Simulation summary

molybdenum (Mo) [Im-3m], substitutional Cu-Cl pair (both on Mo sites), 108 atoms in the defect-free supercell by r2SCAN (remark: this method missed its lab check on indium's pairs in Cu and Ag) → binding energy of the lowest-energy configuration found (positive = attractive) 0.413 eV